ortho-II Ba₄Cu₆O₁₃Y₂; r2SCAN (remark: may be too low, without LO-TO splitting); maximum phonon frequency 665 1/cm
BaCuF₈Sr₂ (P-1, #2); r2SCAN; maximum phonon frequency 527 1/cm; highest LO phonon frequency at Γ 527 1/cm; arithmetic mean of the phonon frequencies 218 1/cm; equivalent Debye temperature for the first phonon frequency moment 417 K; largest phonon DOS gap 22 1/cm; zero-point energy (ZPE) 40.5 meV atom⁻¹
ordered Sr₀.₅Ca₀.₅Se (R-3m, #166); r²SCAN+rVV10; maximum phonon frequency 255 1/cm; highest LO phonon frequency at Γ 255 1/cm; arithmetic mean of the phonon frequencies 137 1/cm; equivalent Debye temperature for the first phonon frequency moment 262 K; largest phonon DOS gap 0 1/cm; zero-point energy (ZPE) 25.4 meV atom⁻¹
Ba₂InMnSe₅ (Cmc2₁, #36); r²SCAN+rVV10; maximum phonon frequency 261 1/cm
Nb₃Te₄ (P6₃/m, #176); r²SCAN+rVV10; maximum phonon frequency 247 1/cm; arithmetic mean of the phonon frequencies 147 1/cm; equivalent Debye temperature for the first phonon frequency moment 282 K; largest phonon DOS gap 0 1/cm; zero-point energy (ZPE) 27.3 meV atom⁻¹; gravimetric heat capacity at constant volume (298 K) 0.211 J/g·K
Mn₃S₆Ti (R3, #146); r2SCAN (remark: may be too low, without LO-TO splitting); maximum phonon frequency 337 1/cm
C2H2CaO4 (P43212); r²SCAN+rVV10; maximum phonon frequency 2997 1/cm; arithmetic mean of the phonon frequencies 786 1/cm; equivalent Debye temperature for the first phonon frequency moment 1508 K; largest phonon DOS gap 1307 1/cm; zero-point energy (ZPE) 146.2 meV atom⁻¹; gravimetric heat capacity at constant volume (298 K) 0.970 J/g·K
Cu₂KO₄Y (P4/mmm, #123); r2SCAN (remark: may be too low, without LO-TO splitting); maximum phonon frequency 589 1/cm
O₃PbTc (Fd-3m, #227); r2SCAN (remark: may be too low, without LO-TO splitting); maximum phonon frequency 673 1/cm
NaP₂S₆Tb (P-1, #2); r2SCAN; maximum phonon frequency 640 1/cm; highest LO phonon frequency at Γ 638 1/cm; arithmetic mean of the phonon frequencies 250 1/cm; equivalent Debye temperature for the first phonon frequency moment 480 K; largest phonon DOS gap 85 1/cm; zero-point energy (ZPE) 46.5 meV atom⁻¹
CrNbO₄ (I4₁md, #109); r²SCAN+U; maximum phonon frequency 830 1/cm; arithmetic mean of the phonon frequencies 393 1/cm; equivalent Debye temperature for the first phonon frequency moment 754 K; largest phonon DOS gap 12 1/cm; zero-point energy (ZPE) 73.1 meV atom⁻¹; gravimetric heat capacity at constant volume (298 K) 0.526 J/g·K
BaO₇Te₃ (P2₁/c, #14); r2SCAN; maximum phonon frequency 792 1/cm; highest LO phonon frequency at Γ 792 1/cm; arithmetic mean of the phonon frequencies 313 1/cm; equivalent Debye temperature for the first phonon frequency moment 601 K; largest phonon DOS gap 42 1/cm; zero-point energy (ZPE) 58.3 meV atom⁻¹